Calculated properties

Within ωB97M-V//ωB97X-D3(BJ), the gas-phase dissociation Zr(OMe)4(CO)⁺ → Zr(OMe)4 + CO⁺ (remark: not checked against measurements) is found to have a 0 K dissociation energy of 5.70 eV.
the gas-phase dissociation IrCp(chd)⁺ → Ir(chd)⁺ + Cp (chd: 1,3-cyclohexadiene) was studied in ωB97M-V//ωB97X-D3(BJ) (remark: not checked against measurements), where its 0 K dissociation energy equals 4.81 eV.
the gas-phase dissociation PhCHO⁺ → C7H5O (SMILES O=[C]c1ccccc1) + H⁺ (parent molecule: benzaldehyde) was studied in ωB97M-V//ωB97X-D3(BJ) (remark: not checked against measurements), where its 0 K dissociation energy equals 7.92 eV.
Within ωB97M-V//ωB97X-D3(BJ), the gas-phase dissociation W(CO)(NO)⁺ → W(CO) + NO⁺ (remark: not checked against measurements; a ground state's spin is unsure; spin-contaminated) is found to have a 0 K dissociation energy of 5.29 eV.
the gas-phase dissociation AlH(OSiMe3)⁻ → Al(OSiMe3) + H⁻ was studied in ωB97M-V//ωB97X-D3(BJ) (remark: not checked against measurements), where its 0 K dissociation energy equals 1.82 eV.
the splitting of Pb(OH)$_2$⁺ in vacuum into neutral Pb(OH) and the OH cation was studied in ωB97M-V//ωB97X-D3(BJ) (remark: not checked against measurements), where its 0 K dissociation energy equals 6.84 eV.
Within ωB97M-V//ωB97X-D3(BJ), the gas-phase dissociation LaCl3(NH3)⁻ → LaCl3⁻ + NH3 (remark: not checked against measurements) is found to have a 0 K dissociation energy of 0.51 eV.
Within ωB97M-V//ωB97X-D3(BJ), the gas-phase dissociation SiH3(OMe)⁺ → SiH2(OMe) + H⁺ (remark: not checked against measurements) is found to have a 0 K dissociation energy of 7.30 eV.
Within ωB97M-V//ωB97X-D3(BJ), the gas-phase dissociation RuCl2(CO)2⁺ → RuCl(CO)2 + Cl⁺ (remark: not checked against measurements; a ground state's spin is unsure) is found to have a 0 K dissociation energy of 6.42 eV.
the Cu⁻ + Cl dissociation channel of gas-phase CuCl⁻ was studied in ωB97M-V//ωB97X-D3(BJ) (remark: not checked against measurements), where its 0 K dissociation energy equals 3.98 eV.
the gas-phase dissociation GeF⁻ → Ge + F⁻ was studied in ωB97M-V//ωB97X-D3(BJ) (remark: not checked against measurements; an atom's spin-orbit lowering may be too small), where its 0 K dissociation energy equals 2.85 eV.
Within ωB97M-V//ωB97X-D3(BJ), the gas-phase dissociation Ir(acac)2⁺ → Ir(acac)⁺ + acac (acac: acetylacetonato) (remark: not checked against measurements) is found to have a 0 K dissociation energy of 4.93 eV.
Within ωB97M-V//ωB97X-D3(BJ), the unimolecular decomposition AsO$_2$Cl⁻ → O⁻ + AsOCl in vacuum (remark: not checked against measurements) is found to have a 0 K dissociation energy of 4.24 eV.
the fragmentation pathway [C$_2$F$_5$I]⁺ → CF$_3$CFI + [F]⁺ (gas phase) (parent molecule: pentafluoroiodoethane) was studied in ωB97M-V//ωB97X-D3(BJ) (remark: not checked against measurements), where its 0 K dissociation energy equals 12.20 eV.
the dissociation of ZrCl$_3$(O$_2$CH)⁻ into ZrCl$_2$(O$_2$CH)⁻ and Cl in the gas phase was studied in ωB97M-V//ωB97X-D3(BJ) (remark: not checked against measurements; a ground state's spin is unsure; spin-contaminated), where its 0 K dissociation energy equals 5.08 eV.
the fragmentation pathway [SiHCl$_2$]⁺ → SiHCl + [Cl]⁺ (gas phase) was studied in ωB97M-V//ωB97X-D3(BJ) (remark: not checked against measurements), where its 0 K dissociation energy equals 8.55 eV.
the gas-phase dissociation TeMeBr⁻ → TeMe⁻ + Br was studied in ωB97M-V//ωB97X-D3(BJ) (remark: not checked against measurements), where its 0 K dissociation energy equals 2.06 eV.
Within ωB97M-V//ωB97X-D3(BJ), the gas-phase dissociation Ru(allyl)Br(CO)3⁻ (rearranged) → RuBr(CO)3⁻ + allyl (remark: not checked against measurements) is found to have a 0 K dissociation energy of 1.02 eV.
Within ωB97M-V//ωB97X-D3(BJ), the gas-phase dissociation SnMe3(acac)⁺ → SnMe2(acac) + CH3⁺ (acac: acetylacetonato) (remark: not checked against measurements) is found to have a 0 K dissociation energy of 5.10 eV.
the gas-phase dissociation ScCp2⁻ → ScCp⁻ + Cp was studied in ωB97M-V//ωB97X-D3(BJ) (remark: not checked against measurements; a ground state's spin is unsure; more diffuse functions might bind the anion more; the ion is at best metastable), where its 0 K dissociation energy equals 3.75 eV.
Within ωB97M-V//ωB97X-D3(BJ), the gas-phase dissociation ScCl2(NEtMe)⁺ (rearranged) → ScCl2⁺ + NEtMe (remark: not checked against measurements) is found to have a 0 K dissociation energy of 3.01 eV.
Within ωB97M-V//ωB97X-D3(BJ), the gas-phase dissociation In(NMe2)3⁻ → In(NMe2)2 + NMe2⁻ (remark: not checked against measurements) is found to have a 0 K dissociation energy of 2.76 eV.
Within ωB97M-V//ωB97X-D3(BJ), the gas-phase dissociation AlMe3(AsH3)⁺ → AlMe3⁺ + AsH3 (remark: not checked against measurements) is found to have a 0 K dissociation energy of 0.94 eV.
Within ωB97M-V//ωB97X-D3(BJ), the unimolecular decomposition SbFCl⁻ → F⁻ + SbCl in vacuum (remark: not checked against measurements; a ground state's spin is unsure) is found to have a 0 K dissociation energy of 2.67 eV.